Relaxed structures from a DFT study of Mg at the (11-23)[1-100] symmetric tilt grain boundary in hcp Ru

They can include metastable forms and reference structures, such as a clean host or a free molecule. Learned potentials proposed many of the starting structures, and made any amorphous part.

A periodic cell (1 Mg and 155 Ru atoms), relaxed in r2SCAN with the first 21 atoms held:
156
Lattice="7.0255 -5.8839 0 7.0255 5.8839 0 0 0 26.038" pbc="T T T"
Ru 4.684 -3.165 0
Ru 9.367 -3.165 0
Ru 7.025 2.719 0
Ru 1.209 0.243 0.578
Ru 5.892 0.243 0.578
Ru 10.576 0.243 0.578
Ru 6.915 -2.147 1.208
Ru 4.573 3.737 1.208
Ru 9.257 3.737 1.208
Ru 6.079 -4.632 1.687
Ru 3.737 1.252 1.687
Ru 8.42 1.252 1.687
Ru 7.972 -4.632 24.351
Ru 5.631 1.252 24.351
Ru 10.314 1.252 24.351
Ru 7.135 -2.147 24.83
Ru 4.794 3.737 24.83
Ru 9.478 3.737 24.83
Ru 3.475 0.243 25.46
Ru 8.159 0.243 25.46
Ru 12.842 0.243 25.46
Ru 4.518 -1.293 2.033
Ru 9.2 -1.29 2.031
Ru 6.859 4.59 2.031
Ru 8.401 -3.76 2.553
Ru 6.057 2.124 2.558
Ru 10.742 2.128 2.556
Ru 2.168 -0.334 3.078
Ru 6.852 -0.33 3.08
Ru 11.534 -0.331 3.078
Ru 6.059 -2.786 3.591
Ru 3.721 3.09 3.598
Ru 8.405 3.098 3.59
Ru 6.859 -5.278 4.075
Ru 4.519 0.603 4.081
Ru 9.202 0.596 4.082
Ru 3.725 -1.879 4.541
Ru 8.409 -1.878 4.542
Ru 6.069 4.005 4.537
Ru 2.167 1.541 5.021
Ru 6.846 1.537 5.028
Ru 11.526 1.539 5.027
Ru 1.386 -0.928 5.524
Ru 6.072 -0.938 5.534
Ru 10.751 -0.931 5.53
Ru 6.848 -3.406 6.008
Ru 4.515 2.474 6.009
Ru 9.193 2.482 6.025
Ru 3.718 -0.006 6.517
Ru 8.409 -0.007 6.506
Ru 13.087 -0.003 6.501
Ru 4.516 -2.492 7.002
Ru 9.195 -2.499 7.007
Ru 6.855 3.402 6.998
Ru 1.377 0.947 7.446
Ru 6.067 0.917 7.487
Ru 10.754 0.91 7.495
Ru 2.166 -1.577 7.957
Ru 6.83 -1.546 7.986
Ru 11.544 -1.538 7.984
Ru 3.736 1.897 8.445
Ru 6.079 -4.032 8.486
Ru 8.408 1.857 8.483
Ru 4.531 -0.639 8.938
Ru 9.203 -0.617 8.947
Ru 6.831 5.25 8.934
Ru 3.714 -3.108 9.418
Ru 8.394 -3.066 9.401
Ru 6.059 2.768 9.428
Mg 2.178 0.296 9.934
Ru 6.851 0.32 9.933
Ru 11.536 0.321 9.94
Ru 6.068 -2.149 10.458
Ru 10.735 -2.145 10.465
Ru 8.402 3.705 10.503
Ru 6.829 -4.631 11.014
Ru 4.549 1.295 11.009
Ru 9.187 1.261 10.997
Ru 8.417 -1.277 11.343
Ru 6.074 4.616 11.331
Ru 3.756 -1.329 11.365
Ru 9.283 -3.754 11.847
Ru 4.59 -3.748 11.825
Ru 6.9 2.12 11.817
Ru 1.217 -0.275 12.447
Ru 5.89 -0.278 12.434
Ru 10.578 -0.254 12.434
Ru 7.011 -2.741 13.021
Ru 4.704 3.167 13.043
Ru 9.354 3.16 13.019
Ru 3.47 -0.237 13.6
Ru 8.155 -0.249 13.602
Ru 12.835 -0.24 13.602
Ru 4.783 -3.734 14.239
Ru 9.48 -3.721 14.233
Ru 7.121 2.147 14.229
Ru 5.628 -1.248 14.707
Ru 10.317 -1.242 14.709
Ru 7.963 4.634 14.714
Ru 7.184 -4.584 15.066
Ru 4.841 1.301 15.06
Ru 9.529 1.297 15.055
Ru 3.304 -2.119 15.586
Ru 7.989 -2.121 15.578
Ru 5.649 3.761 15.59
Ru 2.512 0.34 16.103
Ru 7.199 0.335 16.103
Ru 11.883 0.338 16.109
Ru 5.643 -3.09 16.62
Ru 10.326 -3.089 16.624
Ru 7.988 2.794 16.614
Ru 4.845 -0.602 17.102
Ru 9.528 -0.603 17.102
Ru 7.189 5.281 17.106
Ru 7.983 -4.006 17.566
Ru 5.64 1.879 17.564
Ru 10.322 1.878 17.564
Ru 2.519 -1.537 18.057
Ru 7.202 -1.538 18.057
Ru 11.885 -1.538 18.06
Ru 3.293 0.932 18.552
Ru 7.976 0.929 18.554
Ru 12.66 0.931 18.554
Ru 4.851 -2.476 19.043
Ru 9.535 -2.475 19.043
Ru 7.195 3.407 19.041
Ru 0.959 0.004 19.532
Ru 5.643 0.003 19.532
Ru 10.327 0.006 19.533
Ru 7.194 -3.401 20.023
Ru 4.852 2.482 20.022
Ru 9.535 2.482 20.021
Ru 3.295 -0.924 20.512
Ru 7.978 -0.923 20.511
Ru 12.662 -0.923 20.512
Ru 2.52 1.546 21.007
Ru 7.203 1.546 21.008
Ru 11.888 1.547 21.007
Ru 5.641 -1.87 21.501
Ru 10.325 -1.87 21.501
Ru 7.983 4.014 21.5
Ru 7.19 -5.272 21.961
Ru 4.848 0.611 21.961
Ru 9.532 0.61 21.961
Ru 7.99 -2.783 22.445
Ru 5.647 3.101 22.444
Ru 10.331 3.1 22.444
Ru 2.518 -0.331 22.958
Ru 7.202 -0.33 22.959
Ru 11.885 -0.33 22.959
Ru 5.651 -3.755 23.48
Ru 3.309 2.128 23.48
Ru 7.993 2.128 23.481
Ru 4.851 -1.291 24.009
Ru 9.535 -1.291 24.009
Ru 7.193 4.592 24.009

A slab (1 Mg and 155 Ru atoms, net moment 0.6 μB), relaxed in r2SCAN with the first 21 atoms held:
156
Lattice="7.0255 -5.8839 0 7.0255 5.8839 0 0 0 37.92" pbc="T T F"
Ru 7.97 -4.627 17.519
Ru 5.629 1.257 17.519
Ru 10.313 1.257 17.519
Ru 7.13 -2.144 17.993
Ru 4.789 3.74 17.993
Ru 9.473 3.74 17.993
Ru 3.472 0.247 18.628
Ru 8.156 0.247 18.628
Ru 12.84 0.247 18.628
Ru 4.683 -3.158 19.201
Ru 9.366 -3.158 19.201
Ru 7.024 2.726 19.201
Ru 1.205 0.25 19.782
Ru 5.889 0.25 19.782
Ru 10.573 0.25 19.782
Ru 6.915 -2.14 20.409
Ru 4.573 3.744 20.409
Ru 9.257 3.744 20.409
Ru 6.074 -4.626 20.891
Ru 3.732 1.258 20.891
Ru 8.415 1.258 20.891
Mg 7.12 -2.9 6.16
Ru 4.859 3.127 6.483
Ru 9.542 3.143 6.494
Ru 3.277 -0.314 6.932
Ru 7.996 -0.281 6.936
Ru 12.633 -0.289 6.963
Ru 4.811 -3.735 7.374
Ru 9.599 -3.684 7.393
Ru 7.211 2.192 7.365
Ru 5.612 -1.187 7.814
Ru 10.293 -1.208 7.796
Ru 7.943 4.664 7.772
Ru 7.232 -4.636 8.255
Ru 4.86 1.278 8.26
Ru 9.562 1.275 8.271
Ru 3.309 -2.147 8.8
Ru 7.97 -2.126 8.775
Ru 5.652 3.718 8.785
Ru 2.502 0.326 9.248
Ru 7.189 0.322 9.245
Ru 11.863 0.322 9.275
Ru 5.642 -3.076 9.719
Ru 7.975 2.815 9.747
Ru 10.322 -3.071 9.752
Ru 7.208 5.292 10.232
Ru 4.862 -0.602 10.256
Ru 9.539 -0.608 10.251
Ru 7.971 -4.006 10.729
Ru 5.633 1.87 10.744
Ru 10.31 1.861 10.743
Ru 2.514 -1.543 11.232
Ru 7.191 -1.542 11.225
Ru 11.88 -1.544 11.236
Ru 3.295 0.929 11.707
Ru 7.978 0.931 11.702
Ru 12.668 0.925 11.706
Ru 4.857 -2.479 12.191
Ru 9.538 -2.478 12.199
Ru 7.195 3.405 12.193
Ru 0.954 0.016 12.696
Ru 5.641 0.003 12.69
Ru 10.324 0.012 12.703
Ru 7.193 -3.396 13.184
Ru 4.852 2.486 13.192
Ru 9.532 2.485 13.187
Ru 3.295 -0.927 13.671
Ru 7.978 -0.923 13.673
Ru 12.661 -0.92 13.673
Ru 2.521 1.545 14.164
Ru 7.202 1.548 14.167
Ru 11.886 1.546 14.163
Ru 5.639 -1.875 14.657
Ru 10.321 -1.873 14.661
Ru 7.981 4.016 14.661
Ru 7.189 -5.275 15.124
Ru 4.847 0.611 15.126
Ru 9.529 0.611 15.129
Ru 7.987 -2.778 15.606
Ru 5.646 3.103 15.608
Ru 10.329 3.106 15.605
Ru 2.513 -0.325 16.123
Ru 7.196 -0.326 16.122
Ru 11.88 -0.327 16.123
Ru 5.647 -3.752 16.641
Ru 3.306 2.131 16.641
Ru 7.99 2.131 16.642
Ru 4.848 -1.286 17.17
Ru 9.532 -1.286 17.171
Ru 7.19 4.598 17.171
Ru 4.514 -1.284 21.235
Ru 9.197 -1.284 21.236
Ru 6.855 4.6 21.235
Ru 8.397 -3.751 21.764
Ru 6.054 2.133 21.764
Ru 10.738 2.133 21.764
Ru 2.165 -0.325 22.285
Ru 6.849 -0.325 22.285
Ru 11.533 -0.325 22.285
Ru 6.06 -2.779 22.797
Ru 3.719 3.105 22.797
Ru 8.402 3.105 22.797
Ru 6.857 -5.274 23.284
Ru 4.515 0.61 23.284
Ru 9.199 0.61 23.284
Ru 3.724 -1.869 23.748
Ru 8.408 -1.869 23.748
Ru 6.066 4.015 23.748
Ru 2.16 1.55 24.238
Ru 6.844 1.55 24.238
Ru 11.527 1.55 24.238
Ru 1.384 -0.917 24.731
Ru 6.068 -0.917 24.731
Ru 10.752 -0.917 24.731
Ru 6.853 -3.392 25.218
Ru 4.511 2.492 25.218
Ru 9.194 2.492 25.218
Ru 3.724 0.007 25.717
Ru 8.407 0.007 25.717
Ru 13.091 0.007 25.717
Ru 4.51 -2.477 26.213
Ru 9.194 -2.477 26.213
Ru 6.852 3.407 26.213
Ru 1.381 0.932 26.687
Ru 6.065 0.932 26.687
Ru 10.748 0.932 26.687
Ru 2.16 -1.534 27.176
Ru 6.843 -1.534 27.176
Ru 11.527 -1.534 27.176
Ru 6.079 -4.006 27.674
Ru 3.737 1.878 27.674
Ru 8.421 1.878 27.674
Ru 4.506 -0.596 28.173
Ru 9.189 -0.596 28.173
Ru 6.848 5.287 28.173
Ru 3.713 -3.075 28.661
Ru 8.397 -3.075 28.661
Ru 6.055 2.809 28.661
Ru 2.178 0.325 29.123
Ru 6.861 0.325 29.123
Ru 11.545 0.325 29.123
Ru 6.091 -2.137 29.664
Ru 10.775 -2.137 29.664
Ru 8.433 3.747 29.664
Ru 6.817 -4.616 30.136
Ru 4.475 1.268 30.136
Ru 9.158 1.268 30.136
Ru 3.74 -1.195 30.556
Ru 8.424 -1.195 30.556
Ru 6.082 4.689 30.556
Ru 4.489 -3.706 30.973
Ru 9.173 -3.706 30.973
Ru 6.831 2.178 30.973
Ru 1.385 -0.274 31.426
Ru 6.068 -0.274 31.426
Ru 10.752 -0.274 31.426

A slab (1 Mg and 156 Ru atoms, net moment 2.4 μB), relaxed in r2SCAN with the first 21 atoms held:
157
Lattice="7.0255 -5.8839 0 7.0255 5.8839 0 0 0 37.92" pbc="T T F"
Ru 7.97 -4.627 17.519
Ru 5.629 1.257 17.519
Ru 10.313 1.257 17.519
Ru 7.13 -2.144 17.993
Ru 4.789 3.74 17.993
Ru 9.473 3.74 17.993
Ru 3.472 0.247 18.628
Ru 8.156 0.247 18.628
Ru 12.84 0.247 18.628
Ru 4.683 -3.158 19.201
Ru 9.366 -3.158 19.201
Ru 7.024 2.726 19.201
Ru 1.205 0.25 19.782
Ru 5.889 0.25 19.782
Ru 10.573 0.25 19.782
Ru 6.915 -2.14 20.409
Ru 4.573 3.744 20.409
Ru 9.257 3.744 20.409
Ru 6.074 -4.626 20.891
Ru 3.732 1.258 20.891
Ru 8.415 1.258 20.891
Mg 1.011 0.54 5.669
Ru 7.194 -2.748 6.474
Ru 4.861 3.139 6.487
Ru 9.538 3.12 6.484
Ru 3.299 -0.313 6.942
Ru 7.957 -0.312 6.935
Ru 12.635 -0.3 6.925
Ru 9.556 -3.667 7.33
Ru 4.872 -3.669 7.354
Ru 7.208 2.194 7.361
Ru 5.606 -1.206 7.792
Ru 10.282 -1.211 7.783
Ru 7.941 4.659 7.769
Ru 4.875 1.269 8.25
Ru 7.2 -4.603 8.292
Ru 9.561 1.262 8.25
Ru 3.304 -2.167 8.783
Ru 7.99 -2.165 8.781
Ru 5.648 3.732 8.79
Ru 2.502 0.326 9.245
Ru 7.186 0.327 9.25
Ru 11.866 0.337 9.256
Ru 5.629 -3.071 9.748
Ru 7.975 2.806 9.747
Ru 10.325 -3.073 9.758
Ru 4.863 -0.603 10.241
Ru 9.544 -0.612 10.24
Ru 7.21 5.283 10.241
Ru 7.98 -4.016 10.75
Ru 5.629 1.871 10.744
Ru 10.313 1.866 10.744
Ru 2.51 -1.547 11.223
Ru 7.194 -1.545 11.23
Ru 11.88 -1.542 11.228
Ru 3.295 0.927 11.697
Ru 7.982 0.927 11.699
Ru 12.664 0.928 11.7
Ru 4.855 -2.473 12.202
Ru 9.538 -2.473 12.2
Ru 7.196 3.405 12.199
Ru 0.956 0.011 12.698
Ru 5.639 0.012 12.696
Ru 10.323 0.014 12.7
Ru 7.192 -3.399 13.189
Ru 4.85 2.483 13.187
Ru 9.533 2.484 13.187
Ru 3.293 -0.926 13.669
Ru 7.978 -0.925 13.673
Ru 12.661 -0.926 13.672
Ru 2.519 1.545 14.163
Ru 7.203 1.546 14.163
Ru 11.888 1.546 14.163
Ru 5.639 -1.873 14.659
Ru 10.323 -1.874 14.659
Ru 7.98 4.01 14.658
Ru 7.189 -5.272 15.127
Ru 4.846 0.611 15.126
Ru 9.531 0.611 15.127
Ru 7.988 -2.779 15.608
Ru 5.646 3.104 15.607
Ru 10.33 3.105 15.607
Ru 2.512 -0.327 16.121
Ru 7.196 -0.327 16.122
Ru 11.88 -0.327 16.123
Ru 5.647 -3.752 16.642
Ru 3.305 2.131 16.642
Ru 7.989 2.13 16.642
Ru 4.848 -1.285 17.17
Ru 9.531 -1.286 17.17
Ru 7.19 4.598 17.171
Ru 4.514 -1.284 21.236
Ru 9.197 -1.284 21.236
Ru 6.855 4.6 21.236
Ru 8.397 -3.751 21.764
Ru 6.054 2.133 21.764
Ru 10.738 2.133 21.764
Ru 2.165 -0.325 22.285
Ru 6.849 -0.325 22.285
Ru 11.533 -0.325 22.285
Ru 6.061 -2.779 22.797
Ru 3.719 3.105 22.797
Ru 8.402 3.105 22.797
Ru 6.857 -5.274 23.284
Ru 4.515 0.61 23.284
Ru 9.198 0.61 23.284
Ru 3.724 -1.869 23.748
Ru 8.408 -1.869 23.748
Ru 6.066 4.015 23.748
Ru 2.16 1.55 24.238
Ru 6.844 1.55 24.238
Ru 11.527 1.55 24.238
Ru 1.384 -0.917 24.731
Ru 6.068 -0.917 24.731
Ru 10.752 -0.917 24.731
Ru 6.853 -3.392 25.218
Ru 4.511 2.492 25.218
Ru 9.195 2.492 25.218
Ru 3.724 0.007 25.717
Ru 8.407 0.007 25.717
Ru 13.091 0.007 25.717
Ru 4.51 -2.477 26.213
Ru 9.194 -2.477 26.213
Ru 6.852 3.407 26.213
Ru 1.381 0.932 26.687
Ru 6.065 0.932 26.687
Ru 10.749 0.932 26.687
Ru 2.16 -1.534 27.176
Ru 6.843 -1.534 27.176
Ru 11.527 -1.534 27.176
Ru 6.079 -4.006 27.674
Ru 3.737 1.878 27.674
Ru 8.421 1.878 27.674
Ru 4.506 -0.597 28.173
Ru 9.189 -0.597 28.173
Ru 6.848 5.287 28.173
Ru 3.713 -3.075 28.661
Ru 8.397 -3.075 28.661
Ru 6.055 2.809 28.661
Ru 2.178 0.325 29.123
Ru 6.861 0.325 29.123
Ru 11.545 0.325 29.123
Ru 6.091 -2.137 29.663
Ru 10.775 -2.137 29.664
Ru 8.433 3.747 29.664
Ru 6.817 -4.616 30.136
Ru 4.475 1.268 30.136
Ru 9.158 1.268 30.136
Ru 3.74 -1.195 30.556
Ru 8.424 -1.195 30.556
Ru 6.082 4.689 30.556
Ru 4.489 -3.706 30.973
Ru 9.173 -3.706 30.973
Ru 6.831 2.178 30.973
Ru 1.384 -0.274 31.426
Ru 6.069 -0.274 31.426
Ru 10.752 -0.274 31.426

A slab (1 Mg and 155 Ru atoms, net moment 2.4 μB), relaxed in r2SCAN with the first 21 atoms held:
156
Lattice="7.0255 -5.8839 0 7.0255 5.8839 0 0 0 37.92" pbc="T T F"
Ru 7.97 -4.627 17.519
Ru 5.629 1.257 17.519
Ru 10.313 1.257 17.519
Ru 7.13 -2.144 17.993
Ru 4.789 3.74 17.993
Ru 9.473 3.74 17.993
Ru 3.472 0.247 18.628
Ru 8.156 0.247 18.628
Ru 12.84 0.247 18.628
Ru 4.683 -3.158 19.201
Ru 9.366 -3.158 19.201
Ru 7.024 2.726 19.201
Ru 1.205 0.25 19.782
Ru 5.889 0.25 19.782
Ru 10.573 0.25 19.782
Ru 6.915 -2.14 20.409
Ru 4.573 3.744 20.409
Ru 9.257 3.744 20.409
Ru 6.074 -4.626 20.891
Ru 3.732 1.258 20.891
Ru 8.415 1.258 20.891
Ru 7.197 -2.757 6.491
Ru 4.855 3.127 6.491
Ru 9.538 3.127 6.491
Ru 3.278 -0.302 6.943
Ru 7.962 -0.302 6.943
Ru 12.645 -0.302 6.943
Ru 4.871 -3.678 7.361
Ru 9.554 -3.678 7.36
Ru 7.213 2.206 7.36
Ru 5.604 -1.213 7.781
Ru 10.288 -1.213 7.781
Ru 7.946 4.671 7.781
Ru 7.219 -4.616 8.257
Ru 4.878 1.268 8.257
Ru 9.561 1.268 8.257
Ru 3.307 -2.156 8.791
Ru 7.99 -2.156 8.791
Ru 5.649 3.727 8.791
Ru 2.5 0.327 9.254
Ru 7.184 0.327 9.254
Ru 11.867 0.327 9.254
Ru 5.635 -3.075 9.743
Ru 10.319 -3.075 9.743
Ru 7.977 2.809 9.743
Ru 4.867 -0.603 10.242
Ru 9.55 -0.603 10.242
Ru 7.208 5.281 10.242
Ru 7.973 -4.014 10.745
Ru 5.631 1.87 10.745
Ru 10.315 1.87 10.745
Ru 2.511 -1.544 11.229
Ru 7.194 -1.544 11.229
Ru 11.878 -1.544 11.229
Ru 3.299 0.928 11.701
Ru 7.982 0.928 11.701
Ru 12.666 0.928 11.701
Ru 4.856 -2.476 12.199
Ru 9.539 -2.476 12.199
Ru 7.197 3.408 12.199
Ru 0.956 0.012 12.697
Ru 5.64 0.012 12.697
Ru 10.323 0.013 12.697
Ru 7.192 -3.4 13.188
Ru 4.85 2.484 13.188
Ru 9.534 2.484 13.188
Ru 3.294 -0.926 13.672
Ru 7.977 -0.926 13.672
Ru 12.661 -0.926 13.672
Ru 2.52 1.545 14.162
Ru 7.204 1.545 14.162
Ru 11.887 1.546 14.162
Ru 5.638 -1.873 14.659
Ru 10.322 -1.873 14.659
Ru 7.981 4.011 14.659
Ru 7.189 -5.273 15.127
Ru 4.847 0.611 15.127
Ru 9.531 0.611 15.127
Ru 7.988 -2.779 15.607
Ru 5.646 3.105 15.607
Ru 10.33 3.105 15.607
Ru 2.513 -0.326 16.122
Ru 7.196 -0.327 16.122
Ru 11.88 -0.327 16.122
Ru 5.647 -3.753 16.642
Ru 3.305 2.132 16.642
Ru 7.989 2.131 16.642
Ru 4.848 -1.285 17.17
Ru 9.532 -1.286 17.17
Ru 7.19 4.598 17.171
Ru 4.514 -1.285 21.234
Ru 9.197 -1.284 21.237
Ru 6.856 4.601 21.235
Ru 8.397 -3.751 21.764
Ru 6.055 2.134 21.765
Ru 10.738 2.131 21.764
Ru 2.167 -0.329 22.289
Ru 6.85 -0.323 22.283
Ru 11.531 -0.325 22.286
Ru 6.062 -2.777 22.796
Ru 3.718 3.103 22.8
Ru 8.402 3.112 22.795
Ru 6.856 -5.274 23.284
Ru 4.518 0.611 23.284
Ru 9.2 0.614 23.281
Ru 3.726 -1.865 23.745
Ru 8.407 -1.868 23.746
Ru 6.064 4.016 23.747
Ru 2.158 1.551 24.241
Ru 6.845 1.551 24.237
Ru 11.528 1.552 24.235
Ru 1.386 -0.912 24.734
Ru 6.069 -0.919 24.729
Ru 10.749 -0.926 24.737
Ru 6.855 -3.393 25.221
Ru 4.51 2.489 25.221
Ru 9.198 2.489 25.223
Ru 3.721 0.004 25.716
Ru 8.408 0.008 25.715
Ru 13.094 0.007 25.717
Ru 4.512 -2.48 26.206
Ru 9.194 -2.474 26.215
Ru 6.85 3.409 26.205
Ru 1.385 0.937 26.706
Ru 6.066 0.926 26.688
Ru 10.749 0.929 26.687
Ru 2.158 -1.52 27.186
Ru 6.845 -1.537 27.174
Ru 11.529 -1.537 27.168
Ru 6.084 -4.006 27.678
Ru 3.72 1.875 27.68
Ru 8.42 1.881 27.662
Ru 4.505 -0.593 28.172
Ru 9.193 -0.603 28.176
Ru 6.846 5.294 28.182
Ru 6.055 2.816 28.639
Ru 3.721 -3.073 28.662
Ru 8.403 -3.047 28.66
Ru 6.852 0.335 29.125
Ru 11.549 0.34 29.109
Ru 2.179 0.313 29.161
Ru 10.755 -2.144 29.631
Ru 6.098 -2.141 29.659
Ru 8.459 3.734 29.652
Ru 4.538 1.238 30.091
Ru 9.169 1.278 30.119
Ru 6.783 -4.648 30.153
Ru 3.762 -1.192 30.544
Ru 8.43 -1.126 30.554
Ru 6.029 4.666 30.571
Ru 4.487 -3.71 30.977
Ru 6.842 2.192 30.963
Mg 9.231 -3.673 31.343
Ru 1.268 -0.418 31.43
Ru 6.099 -0.282 31.437
Ru 10.737 -0.278 31.408
